We ran r²SCAN on r²SCAN+rVV10 geometries on a freestanding HfO$_2$ membrane with (101) faces and 8 cation layers, derived from the polar oIII polymorph (Pca2_1) (polar axis c, with 2 × (OH⁻ added on the positive face and H⁺ added on the negative face) per 36 Å² cell) (remark: not checked against measurements) and found that its energy of the crystal that it was cut from relative to the bulk monoclinic (P21/c) phase is 61.7 meV per cation.